Computed values

formula, symmetry, system, functional, remark, result
GaAs, F-43m, "Te_As at the Ga core of the vacancy-type Frank partial, partial with b = 1/3⟨111⟩ bounding a (111) stacking fault, ξ ∥ ⟨110⟩, lowest-energy core of those found, 1 defect per 16.0 Å of line length", HSE06 on r2SCAN geometries, not checked against measurements, "lowest-formation-energy charge state in the dislocation core, EF at midgap 1 e; equilibrium charge state q in the bulk for EF = E_VBM + Eg/2 1 e"
an extra W atom in hydrogenated amorphous silicon carbonitride (SiCN:H) with 39% H, -, Fermi level at mid-gap, HSE06 on r2SCAN geometries, not checked against measurements; the glass is a bond-switching model; no lower charge was tried, charge state with the lowest formation energy 0.00 e
interstitially incorporated Rh in amorphous TeO2, -, Fermi level in the centre of the gap, DD-PBE0 on r2SCAN geometries, not checked against measurements; a learned potential made the glass; no lower charge was tried, charge state with the lowest formation energy 1 e
BAs, F-43m, "As-site N at the 30° B-core Shockley partial, Burgers vector 1/6⟨112⟩, line along ⟨110⟩, glide plane (111), core structure: glide set, with its core atoms paired along the line, one defect per 13.5 Å of line", HSE06 on r2SCAN geometries, not checked against measurements, "lowest-formation-energy charge state in the dislocation core, EF at midgap 0.00 e; equilibrium charge state q in the bulk for EF = E_VBM + Eg/2 0.00 e"
one excess Ag atom in hydrogenated a-SiCN at 39 at.% H, -, Fermi level in the centre of the gap, PBEsol on r2SCAN geometries, not checked against measurements; the glass is a bond-switching model; no lower charge was tried, charge state with the lowest formation energy -1 e
an extra Co atom in amorphous Ga2O3, -, Fermi level at mid-gap, DD-PBE0 on r2SCAN geometries, not checked against measurements; a learned potential made the glass; this method may prefer other sites, charge state with the lowest formation energy 2 e
SiC, P63mc, "Mo on Si's site at the C core of the basal 30° Shockley partial, 4H polytype, Burgers vector 1/3⟨1-100⟩, line along ⟨11-20⟩, glide plane (0001), core structure: glide set, with its core atoms paired along the line, one defect per 12.3 Å of line", HSE06 on r2SCAN geometries, not checked against measurements, "lowest-formation-energy charge state in the dislocation core, EF at midgap 0.00 e; equilibrium charge state q in the bulk for EF = E_VBM + Eg/2 0.00 e; (+1/0) transition level above the bulk valence band maximum for the defect at the dislocation core 1.11 eV; (0/-1) transition level above the bulk valence band maximum for the defect at the dislocation core 1.83 eV; +2/+1 charge-state transition energy in the bulk crystal, away from the dislocation, referenced to the bulk valence band edge 0.54 eV; +1/0 charge-state transition energy in the bulk crystal, away from the dislocation, referenced to the bulk valence band edge 1.19 eV"
GaN, P63mc, "oxygen interstitial at a perfect basal screw dislocation with b = 1/3⟨11-20⟩, Burgers vector 1/3⟨11-20⟩, line along ⟨11-20⟩, core structure: shuffle set, in the middle of a six-membered ring, one defect per 12.7 Å of line", HSE06 on r2SCAN geometries, not checked against measurements, "lowest-formation-energy charge state in the dislocation core, EF at midgap 0.00 e; equilibrium charge state q in the bulk for EF = E_VBM + Eg/2 0.00 e; (+2/+1) transition level above the bulk valence band maximum for the defect at the dislocation core 0.37 eV; (+1/0) transition level above the bulk valence band maximum for the defect at the dislocation core 1.41 eV; +2/0 charge-state transition energy in the bulk crystal, away from the dislocation, referenced to the bulk valence band edge 1.51 eV; 0/-2 charge-state transition energy in the bulk crystal, away from the dislocation, referenced to the bulk valence band edge 2.82 eV"